Within r2SCAN with HSE06 band edges, V_O in Ca2Zr3O8 (#12) (site 4i at 0.4 0 0.57) (remark: further charges may be stable) is found to have a spectral width of the emission at T = 300 K (h⁺ capture, initial q = +1) of 0.66 eV. Al on Mg's site in Mg3MoN4 (Pmn21) (site 4b at 0.25 0.33 0.5) was studied in r2SCAN with HSE06 band edges (remark: further charges may be stable), where its spectral width of the emission at T = 300 K (h⁺ capture, initial q = 0) equals 0.57 eV. Within r2SCAN with HSE06 band edges, O on As's site in wurtzite AlAs (P63mc) is found to have a spectral width of the emission at T = 300 K (h⁺ capture, initial q = 0) of 0.39 eV. Within DD-RSH-CAM, Li_Mg in magnesium monoxide (remark: further charges may be stable) is found to have a full width at half maximum of the emission band at 300 K for electron capture at charge 0 of 0.81 eV. Within HSE06 hybrid DFT, Ba_C in 4H-carborundum (site 2b at 1/3 2/3 0.44) (remark: further charges may be stable) is found to have a spectral width of the emission at T = 300 K (h⁺ capture, initial q = +1) of 0.30 eV. Fe on Zn's site in HgZnS2 (Cm) (site 2a at 0.49 0 0.48) was studied in r2SCAN with HSE06 band edges (remark: further charges may be stable), where its spectral width of the emission at T = 300 K (h⁺ capture, initial q = 0) equals 0.29 eV. Within r2SCAN with HSE06 band edges, V_As in Be2Ge2AsP3 (#5) is found to have a spectral width of the emission at T = 300 K (h⁺ capture, initial q = -1) of 0.25 eV. Within r2SCAN with HSE06 band edges, O vacancy in La2SiO5 (P21/c) (site 4e at 0.11 0.13 0.95) (remark: further charges may be stable) is found to have a spectral width of the emission at T = 300 K (h⁺ capture, initial q = +1) of 0.59 eV. Within r2SCAN with HSE06 band edges, Mn_W in TmAcWO6 (#149) is found to have a full width at half maximum of the emission band at 300 K for electron capture at charge -1 of 0.59 eV. Mg on La's site in La2Pd2O5 (P42/m) was studied in r2SCAN with HSE06 band edges (remark: further charges may be stable), where its full width at half maximum of the emission band at 300 K for electron capture at charge 0 equals 0.34 eV. Cl_O in Ca11Al14O32 (#5) (site 4c at 0.22 0.3 0.63) was studied in r2SCAN with HSE06 band edges (remark: further charges may be stable), where its spectral width of the emission at T = 300 K (h⁺ capture, initial q = -1) equals 0.70 eV. Within r2SCAN with HSE06 band edges, V_Na in elpasolite Cs2NaScF6 (#225) (remark: further charges may be stable) is found to have a full width at half maximum of the emission band at 300 K for electron capture at charge 0 of 0.80 eV. Within r2SCAN with HSE06 band edges, V_Se in CdAl4As4Se (#160) (remark: further charges may be stable) is found to have a spectral width of the emission at T = 300 K (h⁺ capture, initial q = -1) of 0.33 eV. V_S in arsenopyrite-type FeSbS was studied in r2SCAN with HSE06 band edges, where its full width at half maximum of the emission band at 300 K for electron capture at charge +1 equals 0.26 eV. La on Ba's site in BaBiBS4 (C2/m) was studied in r2SCAN with HSE06 band edges (remark: further charges may be stable), where its full width at half maximum of the emission band at 300 K for electron capture at charge +2 equals 0.39 eV. Within r2SCAN+rVV10 with HSE06 band edges, O_Cl in rubidium cadmium trichloride (#62) (site 4c at 0.47 0.25 0.1) is found to have a full width at half maximum of the emission band at 300 K for electron capture at charge 0 of 0.62 eV. Within r2SCAN with HSE06 band edges, Al_i in olivine-type magnesium thioaluminate (remark: further charges may be stable) is found to have a spectral width of the emission at T = 300 K (h⁺ capture, initial q = +1) of 0.47 eV. Sn on Ga's site in GaF3 (R-3c) was studied in r2SCAN with HSE06 band edges, where its spectral width of the emission at T = 300 K (h⁺ capture, initial q = 0) equals 0.89 eV. Nb_Hf in Ba4Hf3O10 (#139) (site 2a at 0 0 0) was studied in r2SCAN with HSE06 band edges, where its spectral width of the emission at T = 300 K (h⁺ capture, initial q = 0) equals 0.67 eV. Within r2SCAN+rVV10 with HSE06 band edges, In_i in WZ indium monophosphide is found to have a full width at half maximum of the emission band at 300 K for electron capture at charge +2 of 0.20 eV. Within r2SCAN with HSE06 band edges, Li_Mg in orthorhombic magnesium silicon nitride (remark: further charges may be stable) is found to have a full width at half maximum of the emission band at 300 K for electron capture at charge 0 of 0.63 eV. F on Se's site in monoclinic As2Se3 (P21/c) (site 4e at 0.13 0.62 0.6) was studied in DD-RSH-CAM, where its spectral width of the emission at T = 300 K (h⁺ capture, initial q = 0) equals 0.41 eV. S on F's site in LiHo3Ge2O8F2 (C2/c) was studied in r2SCAN with HSE06 band edges (remark: further charges may be stable), where its full width at half maximum of the emission band at 300 K for electron capture at charge 0 equals 0.68 eV. Within r2SCAN with HSE06 band edges, N_O in Sr3GeO5 (#130) (site 16g at 0.08 0.66 0.4) is found to have a full width at half maximum of the emission band at 300 K for electron capture at charge 0 of 0.65 eV. Within r2SCAN with HSE06 band edges, Dy_i in monoclinic dysprosium sesquioxide (remark: further charges may be stable) is found to have a spectral width of the emission at T = 300 K (h⁺ capture, initial q = +2) of 0.49 eV. Within r2SCAN with HSE06 band edges, O_F in ZnRhF5 (#15) (site 4e at 0 0.12 0.25) (remark: further charges may be stable) is found to have a spectral width of the emission at T = 300 K (h⁺ capture, initial q = -1) of 0.52 eV. Se on P's site in beta-ZnP2 (P21/c) (site 4e at 0.38 0.57 0.72) was studied in HSE06 hybrid DFT, where its spectral width of the emission at T = 300 K (h⁺ capture, initial q = 0) equals 0.32 eV. V_S in magnesium scandium sulfide thiospinel was studied in r2SCAN with HSE06 band edges (remark: further charges may be stable), where its spectral width of the emission at T = 300 K (h⁺ capture, initial q = 0) equals 0.49 eV. V_O in MgBeO2 (#33) (site 4a at 0.11 0.15 0.43) was studied in r2SCAN with HSE06 band edges (remark: further charges may be stable), where its full width at half maximum of the emission band at 300 K for electron capture at charge +2 equals 0.78 eV. Br on Se's site in Ge4Se9 (Pca21) (site 4a at 0.15 0.34 0.48) was studied in r2SCAN+rVV10 with HSE06 band edges, where its spectral width of the emission at T = 300 K (h⁺ capture, initial q = 0) equals 0.45 eV. Within r2SCAN+rVV10 with HSE06 band edges, V_Se in Mg2CdSeS2 (#36) is found to have a spectral width of the emission at T = 300 K (h⁺ capture, initial q = +1) of 0.62 eV. Li_Mg in wolframite-type magnesium molybdate was studied in r2SCAN with HSE06 band edges, where its full width at half maximum of the emission band at 300 K for electron capture at charge 0 equals 0.69 eV.